Formula  Space group  Case  Functional  Remark  Result  expt.
Ta4FeP  P4/mcc  +2.4% biaxial strain in the (001) plane, other dimensions held  vdW-DF-cx  -  electronic density of states near the Fermi level (within about 0.4 eV) 0.863 states/eV per atom  -
GeSb2Te4  I-4m2  -  r2SCAN  -  enthalpy of formation 0.01 eV atom⁻¹  GeSb2Te4 (layered tetradymite-like, R-3m): formation enthalpy -79.14 kJ/mol (298 K, silver-saturated, extrapolated from 455-505 K, EMF of galvanic cells)
CdAl4Se7  C2/c  -  evGW0@r2SCAN  -  calculated lowest direct bandgap 2.304 eV  -
TiNb3Pd12  P-3m1  -  HSE06  -  enthalpy of formation -0.54 eV atom⁻¹  -
La4FeCuCo2Ge8  Cm  -4.5% biaxial strain in the (001) plane, other dimensions held  HSE06  -  calculated band gap 0.00 eV  -
chalcopyrite ZnGeP2  I-42d  -1% biaxial strain in the (110) plane  PET-OMat-S (machine-learned potential)  -  E_strain 2.092 meV per atom; mean in-plane stress σ_∥ (positive = tensile) -1.685 GPa  -
MnPdPtO6  P-31c  spins alternating (0001) planes  r2SCAN+rVV10  -  magnetization M 0.00 μB per atom  -
CrNbO3  R-3c  -  r2SCAN  doubtful: two programs disagree under PBEsol  reflectance (589 nm) 40.10 %; Im(ñ) at 589 nm 1.724  -